Q: What does PET-OMat-S (machine-learned potential) give for monoclinic Ni3IrGe2Si2 (space group Pm, monoclinic)?
A: The Hill shear modulus is 64.55 GPa, the VRH Young's modulus is 170.4 GPa, the Voigt-Reuss-Hill Poisson ratio ν_VRH is 0.320, the speed of sound (longitudinal, polycrystalline) is 5.287 km s⁻¹, the isotropic aggregate V_S is 2.722 km s⁻¹ and the θ_D from elastic constants is 380.4 K.

Q: What does MACE-MPA-0 (machine-learned potential) give for Gd3SnS (space group Pm-3m)?
A: The Hill shear modulus is 20.71 GPa, the VRH Young's modulus is 55.49 GPa, the elastic stiffness c11 is 121.1 GPa, the elastic stiffness c12 is 25.88 GPa, the elastic stiffness c44 is 10.95 GPa and the Voigt-Reuss-Hill Poisson ratio ν_VRH is 0.340.

Task: estimate the r2SCAN result for SbGaF6 (space group R-3).
Answer: Hill shear modulus 21.93 GPa, VRH Young's modulus 49.57 GPa, elastic stiffness c11 45.21 GPa, elastic stiffness c12 -6.90 GPa, elastic stiffness c13 22.45 GPa and elastic stiffness c33 65.72 GPa

Task: estimate the PET-OMat-S (machine-learned potential) result for tetragonal GaAlPd5Cd (space group I4mm, tetragonal).
Answer: Hill shear modulus 45.67 GPa, VRH Young's modulus 122.9 GPa, elastic stiffness c11 183.1 GPa, elastic stiffness c12 94.67 GPa, elastic stiffness c13 117.0 GPa and elastic stiffness c33 174.5 GPa